Calculations on a surface W atom (bonded to 10 W, and to Cl of the adsorbate; level with the adsorbate-free surface's top heavy atom; one of 6 alike) beside reacted Cl2 (split into 2 × Cl (on W)) on uncovered (110) face of tungsten (adsorption density 0.88 nm⁻²) with r2SCAN on r2SCAN+rVV10 geometries (remark: other products may be lower) yield a Bader effective charge of tungsten in the ground state of 0.10 e, a Q_Bader of W (final state, incl. core-hole charge) of -0.45 e and a range of initial-state W 4f7/2 core-level shifts among like atoms (max − min) of 0.09 eV.